Calculated properties

Crystal, Space group, Method, Remark, Result
Au2CaSiSe2Te2, "C2, #5", DFT-PBEsol, without LO-TO splitting, highest optical phonon frequency at Γ 398 cm^-1
BaCdAu2Zn, "F222, #22", vdW-DF, -, atomic volume 27 Å3/atom
CoGa, R-3m, DFT (LDA), -, DOS within ~0.4 eV of EF 0.627 states/eV per atom
Ca4NPSe, "Cmcm, #63", r²SCAN+D4, -, average electron effective mass 0.39 mₑ